r2SCAN+rVV10 predicts that monoclinic BaSe2 (space group C2/c, monoclinic) (at 300 K) has a κL along a of 1.5 W/(m K), a κ_lat (b axis) of 1.7 W/(m K) and a κph ∥ c of 1.9 W/(m K).

r2SCAN and r2SCAN+rVV10 predicts that monoclinic C6H4CdN4S2 (space group P21/m, monoclinic) has an εs of 5.1.

DFT (r2SCAN) predicts that monoclinic CaHfSi2O7 (space group C2, monoclinic) (at 600 K) has a κL along a of 1.9 W/(m K), a κ_lat (b axis) of 1.5 W/(m K) and a κph ∥ c of 2.2 W/(m K).

DFT (r2SCAN) gives rhombohedral MgPtF6 (space group R-3, rhombohedral) (at 300 K) a κph of 10 W/(m K), a κ_lat without phonon-isotope scattering of 10 W/(m K), a polycrystalline lattice thermal conductivity (100 nm grain size) of 7.1 W/(m K), a thermal diffusivity of the lattice of 3.8 mm²/s, a constant-volume heat capacity of 2.71 MJ/(m³ K) and a mode-heat-capacity-weighted average anharmonic linewidth as a percentage of frequency of 2.0.

DFT (r2SCAN) predicts that bixbyite Dy2O3 has an average phonon frequency of the Dy atoms of 147 cm^-1 and an average phonon frequency of the O atoms of 411 cm^-1.

r2SCAN+U predicts that trigonal MgNi2O3 (space group P-3m1, trigonal) (at 600 K) has an intragrain lattice thermal conductivity along a for a grain size of 100 nm of 8.4 W/(m K), an intragranular κ_lat along the b axis (grain size 100 nm) of 8.4 W/(m K) and an intragrain lattice thermal conductivity along c for a grain size of 100 nm of 5.5 W/(m K).

DFT (r2SCAN) predicts that γ-TeO2 (space group P212121) has a largest electro-optic tensor element rij of 1.56 pm/V, a maximum electro-optic figure of merit n³r of 15.5 pm/V and a maximum n³r/ε with ε along the applied field of 1.44 pm/V.

r2SCAN+U predicts that rhombohedral FeIn2AlO6 (space group R3, rhombohedral) has a u_rms of O along c at 298 K of 0.074 angstrom and a r.m.s. amplitude of thermal vibration of O transverse to the c-axis at T = 298 K of 0.067 angstrom.

r2SCAN with spin–orbit coupling predicts that electrons in CaHI (space group P4/nmm) has a maximum PF/τ at 300 K of 6.7 ×10¹⁰ W/(m K² s), a maximum PF/τ at 600 K of 26 ×10¹⁰ W/(m K² s) and a maximum PF/τ at 900 K of 49 ×10¹⁰ W/(m K² s).

HSE06 with spin–orbit coupling gives electrons in Mg3WO6 (space group P21/c) a Seebeck coefficient S at T = 600 K and doping concentration 1e+18 cm⁻³ of -729 μV K⁻¹, a Seebeck coefficient S at T = 600 K and doping concentration 1e+19 cm⁻³ of -531 μV K⁻¹, a Seebeck coefficient S at T = 600 K and doping concentration 1e+20 cm⁻³ of -335 μV K⁻¹ and a Seebeck coefficient S at T = 600 K and doping concentration 1e+21 cm⁻³ of -152 μV K⁻¹.

DFT (r2SCAN) gives rhombohedral Ba6SrZr(BO3)6 (space group R-3, rhombohedral) a rate of change of the top mode's frequency with pressure of 3.2 cm-1/GPa, a γi of the highest-frequency mode of 0.17, a minimum mode Grüneisen parameter for frequencies at or above 50 cm-1 of -0.08 and a bulk modulus of elasticity of 68 GPa.

r2SCAN with spin–orbit coupling predicts that positive charge carriers (holes) in orthorhombic Ag2SiO3 (space group P212121, orthorhombic) (remark: The undoped crystal's own electrons and holes change the coefficient by 10 μV/K or more up to 10¹⁹ per cm³ at 900 K, and the second set's often at heavier doping and lower temperature too. Those values, of which some even have their sign reversed, hang on the gap, and on giving electrons and holes the same relaxation time. r2SCAN usually makes a gap too narrow. HSE06 gives these bands a gap of 2.00 eV) has a maximum PF/τ at 300 K of 6.7 ×10¹⁰ W/(m K² s), a maximum PF/τ at 600 K of 11 ×10¹⁰ W/(m K² s) and a maximum PF/τ at 900 K of 14 ×10¹⁰ W/(m K² s).

DFT (r2SCAN) predicts that tetragonal Sr2Mn2OSe2F2 (space group I4/mmm, tetragonal) has an average phonon frequency of the Sr atoms of 127 cm^-1, an average phonon frequency of the Mn atoms of 150 cm^-1, an average phonon frequency of the O atoms of 339 cm^-1, an average phonon frequency of the Se atoms of 126 cm^-1 and an average phonon frequency of the F atoms of 252 cm^-1.

DFT (r2SCAN) predicts that orthorhombic SrGa2S4 (space group Fddd, orthorhombic) (at 300 K) has a κph of 3.1 W/(m K), a κ_lat without phonon-isotope scattering of 3.1 W/(m K), a polycrystalline lattice thermal conductivity (100 nm grain size) of 1.8 W/(m K), a thermal diffusivity of the lattice of 2.0 mm²/s, a constant-volume heat capacity of 1.58 MJ/(m³ K) and a mode-heat-capacity-weighted average anharmonic linewidth as a percentage of frequency of 1.9.

r2SCAN+U gives SrMnO3 (space group Pm-3m) (at 300 K) a frequency at 50% cumulative lattice thermal conductivity of 147 cm^-1 and a frequency at 90% cumulative lattice thermal conductivity of 364 cm^-1.

r2SCAN with spin–orbit coupling gives positive charge carriers (holes) in orthorhombic SrSnO3 (space group Imma, orthorhombic) a maximum PF/τ at 300 K of 25 ×10¹⁰ W/(m K² s), a maximum PF/τ at 600 K of 47 ×10¹⁰ W/(m K² s) and a maximum PF/τ at 900 K of 54 ×10¹⁰ W/(m K² s).

r2SCAN with spin–orbit coupling predicts that trigonal AlGeP (space group P3m1, trigonal) (remark: The undoped crystal's own electrons and holes change the coefficient by 10 μV/K or more up to 10¹⁸ per cm³ at 900 K, and the second set's often at heavier doping and lower temperature too. Those values hang on the gap, and on giving electrons and holes the same relaxation time. r2SCAN usually makes a gap too narrow. HSE06 gives these bands a gap of 1.20 eV) has a ratio of a-axis electrical conductivity to relaxation time at 600 K without doping of 0.0013 ×10¹⁸ per Ω m s, a ratio of a-axis electrical conductivity to relaxation time at 900 K without doping of 0.047 ×10¹⁸ per Ω m s, an intrinsic σ/τ along c at 600 K of 0.00063 ×10¹⁸ per Ω m s and an intrinsic σ/τ along c at 900 K of 0.022 ×10¹⁸ per Ω m s.

r2SCAN+U+rVV10 gives trigonal CsW3Cl9 (space group P-3, trigonal) (at 600 K) a median mean free path of heat-carrying phonons of 7.8 nm, a median group velocity vg of the heat carriers of 1.4 km s⁻¹ and a median heat-carrier lifetime of 5.5 ps.

r2SCAN+U predicts that monoclinic SrW2O6 (space group C2/m, monoclinic) (at 600 K) has an intragrain lattice thermal conductivity along a for a grain size of 100 nm of 2.3 W/(m K), an intragranular κ_lat along the b axis (grain size 100 nm) of 2.6 W/(m K) and an intragrain lattice thermal conductivity along c for a grain size of 100 nm of 1.3 W/(m K).

DFT (r2SCAN) gives MgIn2F8 (space group C2/m) (at 300 K) a median heat-carrier speed in the most thermally conductive direction of 2.8 km s⁻¹ and a median phonon lifetime (heat-carrying modes, κ_max direction) of 6.5 ps.

r2SCAN with spin–orbit coupling gives positive charge carriers (holes) in trigonal ordered Mg0.5Cd0.5Te (space group P3m1, trigonal) (remark: The undoped crystal's own electrons and holes change the coefficient by 10 μV/K or more up to 10¹⁸ per cm³ at 900 K, and the second set's often at heavier doping and lower temperature too. Those values hang on the gap, and on giving electrons and holes the same relaxation time. r2SCAN usually makes a gap too narrow. HSE06 gives these bands a gap of 1.52 eV) a Seebeck coefficient S at T = 900 K and doping concentration 1e+18 cm⁻³ of 676 μV K⁻¹, a Seebeck coefficient S at T = 900 K and doping concentration 1e+19 cm⁻³ of 489 μV K⁻¹, a Seebeck coefficient S at T = 900 K and doping concentration 1e+20 cm⁻³ of 293 μV K⁻¹ and a Seebeck coefficient S at T = 900 K and doping concentration 1e+21 cm⁻³ of 117 μV K⁻¹.

DFT (r2SCAN) predicts that tetragonal YRu2Si2 (space group I4/mmm, tetragonal) has an average phonon frequency of the Y atoms of 126 cm^-1, an average phonon frequency of the Ru atoms of 196 cm^-1 and an average phonon frequency of the Si atoms of 345 cm^-1.

HSE06 with spin–orbit coupling gives positive charge carriers (holes) in rhombohedral AuIrSe2 (space group R-3m, rhombohedral) a maximum PF/τ at 300 K of 12 ×10¹⁰ W/(m K² s), a maximum PF/τ at 600 K of 25 ×10¹⁰ W/(m K² s) and a maximum PF/τ at 900 K of 38 ×10¹⁰ W/(m K² s).

r2SCAN with spin–orbit coupling predicts that holes in alpha-CsHF2 (space group I4/mcm) has a Seebeck coefficient S at T = 600 K and doping concentration 1e+18 cm⁻³ of 839 μV K⁻¹, a Seebeck coefficient S at T = 600 K and doping concentration 1e+19 cm⁻³ of 640 μV K⁻¹, a Seebeck coefficient S at T = 600 K and doping concentration 1e+20 cm⁻³ of 443 μV K⁻¹ and a Seebeck coefficient S at T = 600 K and doping concentration 1e+21 cm⁻³ of 254 μV K⁻¹.